Calculations on the Sb₂S₃(100)/CrSi₂(101̄0) interface with r²SCAN+rVV10 yield a shortest interfacial contact distance of 2.16 angstrom.
With r²SCAN+rVV10, we obtain for the Pt(100)/AcOBr(001) interface a shortest interfacial contact distance of 2.65 angstrom and an interface dipole of 1.22 eV.
Calculations on the Ru₂B₃(101̄2)/Al₅C₃N(0001) interface with r²SCAN+rVV10 yield a shortest interfacial contact distance of 1.50 angstrom and an interface dipole of 1.74 eV.
Calculations on the Mg(0001)/TlErS₂(0001) interface with r²SCAN+rVV10 yield a shortest interfacial contact distance of 3.01 angstrom and an interface dipole of 0.327 eV.
Calculations on the Ta₅B₆(010)/HfPdSn(100) interface with r²SCAN+rVV10 yield a shortest interfacial contact distance of 2.11 angstrom.
Calculations on the Ir(111)/hexagonal CdSe(101̄0) interface with r²SCAN+rVV10 yield a shortest interfacial contact distance of 2.49 angstrom and an interface dipole of 0.794 eV.
Calculations on P63/mmc NiSb(10-11) on R3m MoS2(0001) with r²SCAN+rVV10 yield a shortest interfacial contact distance of 2.12 angstrom and an interface dipole of -0.479 eV.
Calculations on the Cu(100)/ScNbO₄(110) interface, lattice match 2 with r²SCAN+rVV10 yield a shortest interfacial contact distance of 2.06 angstrom and an interface dipole of 0.569 eV.
With r²SCAN+rVV10, we obtain for the ScS(100)/MgO(100) interface a shortest interfacial contact distance of 2.23 angstrom and an interface dipole of 0.896 eV.
With r²SCAN+rVV10, we obtain for Im-3m Ta(111) on C2221 BaNb2O6(021) a shortest interfacial contact distance of 1.95 angstrom and an interface dipole of 0.889 eV.
With r²SCAN+rVV10, we obtain for the Ti₃O(0001)/CsBr(100) interface a shortest interfacial contact distance of 2.56 angstrom and an interface dipole of 1.18 eV.
Calculations on the NiS(101̄1)/CaGa₂As₂(101̄4) interface with r²SCAN+rVV10 yield a shortest interfacial contact distance of 2.30 angstrom and an interface dipole of 1.56 eV.